HSE06@PBE gives trigonal MoSeTe (P3m1) a theoretical lowest direct band-gap energy E_dir of 1.327 eV.

DFT (PBEsol) predicts that an isolated sheet of trigonal PtS2 (P-3m1) (4 layers) has an EA of 4.75 eV.

DFT (PBE) gives orthorhombic HfTaNbC3 (0 1 0) (Imm2) (6.7 Å film) a density of states within about 0.2 eV of the Fermi energy of 0.214 states/eV per atom.

rev-vdW-DF2 gives N substituting for S (next to 3 In) in InGaSSe (R3m) (1 in 8) (remark: doubtful: the moment doesn't fit the electron count, so bands are partly filled on this k-mesh) a total spin moment per cell of 0.856 Bohr magnetons and a max. atomic spin moment ms of 0.270 Bohr magnetons.

r2SCAN meta-GGA predicts that LaYB4C4 (P4/m) has a density of states within about 0.4 eV of the Fermi energy of 0.178 states/eV per atom.

DFT (PBE) predicts that rhombohedral InAlZnO4 (11-20) (R3m) (4.9 Å film) has an ionization potential (IP) of 5.71 eV.

MACE-MPA-0 (machine-learned potential) predicts that trigonal AuAlSn2 (11-20) (P-3m1) (4.5 Å film) has a surface energy γ of 0.50 J/m2.

RPBE gives rhombohedral AuSbTe2 (11-20) (R3m) (8.3 Å film) (remark: doubtful: it includes the strain energy of another functional's geometry) a surface energy γ of 0.09 J/m2.

DFT (PBEsol) predicts that cubic Ni4TiGeO8 (F-43m) (remark: not the ground state) has a max. atomic spin moment ms of 1.512 Bohr magnetons.

PBE+D3(BJ) gives monoclinic ZrMo2S6 (Cm) an enthalpy of formation of -1.08 eV per atom.

PW91 predicts that the (100) surface of NbW (Cmmm) (6.4 Å film) has a theoretical E_gap of 0.00 eV.

DFT (PBE) predicts that a neutral O vacancy (V_{O}) (next to 1 Mo and 1 Re) in tetragonal ReMoO6 (P4mm) (32-atom cell) has a density of states within about 0.4 eV of the Fermi energy of 0.220 states/eV per atom.

DFT-LDA predicts that zinc-blende InSb (F-43m) has a theoretical E_gap of 0.00 eV. In the lab, InSb (F-43m) shows a band gap of 0.17 eV (ZnS type, 298 K).

DFT (PBE) gives a (100) slab of TiO2 (about 14 Å thick) a cell parameter a of 2.968 Å, a b-axis lattice constant of 4.647 Å, an average nearest-neighbor distance of 1.873 Å and a separation of the outermost nuclei along the surface normal of 13.57 Å.

WC predicts that orthorhombic In2Ga3P2Sb3 (Imm2) (remark: doubtful: the gap is so narrow that the bands may be crossed or inverted) has a theoretical E_gap of 0.03 eV.

r2SCAN+rVV10 gives a neutral Ti vacancy (V_{Ti}) (site 2 of 2) in rhombohedral CoNiTi2O6 (R3) (40-atom cell, from the pure elements) (remark: not the ground state; doubtful: it includes the strain energy of another functional's geometry) a formation energy of 9.40 eV.

r2SCAN meta-GGA predicts that tetragonal SiS2 (1 1 0) (I-42d) (7.8 Å film) has a theoretical E_gap of 2.73 eV.

DFT (PBEsol) predicts that the (001) surface of TiB (Pnma) (11.3 Å film) has an average nearest-neighbor distance of 2.027 Å, a vertical distance between the film's topmost and bottommost nuclei of 10.23 Å and a shortest nearest-neighbor distance of 1.738 Å.

HSE06+D3(BJ) gives orthorhombic LiLaTi2O6 (Pmm2) a theoretical maximum bandgap in the neighbourhood of the Fermi energy of 3.734 eV and a theoretical gap between the highest occupied and lowest unoccupied levels of 3.734 eV.

HSE06 hybrid DFT predicts that zinc-blende AlP has a theoretical E_gap of 2.38 eV. In experiments on it, the band gap is 2.45 eV (zincblende, 298 K, indirect).

r2SCAN+rVV10 predicts that tetragonal Al5N3As2 (1 0 0) (I-4m2) (7.1 Å film) has a theoretical lowest direct band-gap energy E_dir of 0.222 eV.

DFT (PBEsol) predicts that rhombohedral BAlNP (11-20) (R3m) (4.7 Å film) has a surface energy γ of 1.72 J/m2.

DFT (PBEsol) predicts that hexagonal InC (0001) (P6_3/mmc) (12.5 Å film) has a surface energy γ of 0.49 J/m2.

DFT (PBEsol) predicts that tetragonal Ba2TiRuO6 (P4/mmm) has a density of states within about 0.4 eV of the Fermi energy of 0.344 states/eV per atom, a spin polarization around the Fermi energy of 5.00 % and a max. atomic spin moment ms of 0.420 Bohr magnetons.

DFT (PBEsol) predicts that monoclinic Cd4SSe3 (0 1 0) (Cm) (10.6 Å film) has an EA of 4.36 eV.

DFT (PBE) predicts that Cd3InGaSnO8 (Cm) has a theoretical E_gap of 0.50 eV.

PET-OMAD-S (machine-learned potential) predicts that monoclinic NbWSi4 (1 0 0) (C2/m) (8.0 Å film) has a surface energy γ of 2.14 J/m2.

DFT-LDA predicts that rhombohedral CuZn (11-20) (R-3m) (6.5 Å film) has an average nearest-neighbor distance of 2.466 Å, a vertical distance between the film's topmost and bottommost nuclei of 5.209 Å and a shortest nearest-neighbor distance of 2.416 Å.

DFT (PBE) gives tetragonal BaNbMnAs2 (I-4m2) a density of states within about 0.2 eV of the Fermi energy of 0.468 states/eV per atom, a spin polarization around the Fermi energy of -29.55 % and a max. atomic spin moment ms of 3.237 Bohr magnetons.

r2SCAN meta-GGA predicts that Hf2Zr3AlN6 (C2) has a theoretical E_gap of 0.00 eV.

DFT-LDA predicts that an isolated sheet of rhombohedral SbBr3 (R-3) (3 layers) has a theoretical E_gap of 2.65 eV.

DFT (PBEsol) predicts that a neutral Ge vacancy (next to 1 Ge and 3 Si) in Ge2Si3 (Cm) (30-atom cell) has a mean outward displacement of first-shell atoms from the defect site of -0.599 Å and a maximum atomic displacement in the host lattice of 2.243 Å.